Simulation summary

Calculations on an O atom (bonded to 1 In, 1 Ga and 1 Zn; 3.04 Å from the defect) at interstitial H (charge -1; as a hydroxyl; nearest metals Zn at 2.5 Å, In at 2.5 Å, In at 2.7 Å, Zn at 2.7 Å and Zn at 2.8 Å) in a-InGaZnO4 cooled at a rate of 270 × 10¹² K/s with HSE06 on r2SCAN geometries (remark: such values missed their lab check; a learned potential made the glass; the structure isn't a minimum in HSE06; it may ionize in a larger cell; metals trap two of the electrons, and in HSE06 such forms are almost never as stable as charge +1; includes a lasting rearrangement of the glass) yield a ¹⁷O QCC (C_Q) of 5.12 MHz.

With HSE06 on r2SCAN geometries, we obtain for an O atom (bonded to 4 In; 3.93 Å from the defect) at an O vacancy holding one H (charge -1; as H on metal; the missing O was bonded to 4 In; nearest metals In at 1.7 Å, In at 1.9 Å, In at 2.2 Å, In at 3.1 Å and In at 3.7 Å) in amorphous In-Ga-Zn oxide (In:Ga:Zn = 10:1:1) (remark: such values missed their lab check; a learned potential made the glass; it may ionize in a larger cell; metals trap two of the electrons, and in HSE06 such forms are almost never as stable as charge +1) a ¹⁷O QCC (C_Q) of 1.88 MHz.

Calculations on an O atom (bonded to 1 In and 2 Ga at 1.84 to 2.29 Å) in amorphous oxide of In and Ga in the atomic ratio 3:1 (quenched sample no. 4, free of defects) with DFT (r2SCAN) (remark: such values missed their lab check; a learned potential made the glass) yield a ¹⁷O QCC (C_Q) of 5.74 MHz and an asymmetry parameter of the nuclear quadrupole interaction of 0.26.

Calculations on an O atom (bonded to 2 In and 2 Zn; 2.70 Å from the defect) (the lower in coupling of 2 such) at an O vacancy holding one H (charge -1; as H on metal; the missing O was bonded to 3 In and 1 Zn; nearest metals In at 1.7 Å, In at 2.3 Å, In at 2.5 Å, In at 2.5 Å and Zn at 3.5 Å) in amorphous In-Zn oxide (In:Zn = 1:1) with DFT (r2SCAN) (remark: such values missed their lab check; a learned potential made the glass; it may ionize in a larger cell; metals trap two of the electrons, and in HSE06 such forms are almost never as stable as charge +1) yield a ¹⁷O QCC (C_Q) of -1.99 MHz and an asymmetry parameter of the nuclear quadrupole interaction of 0.67.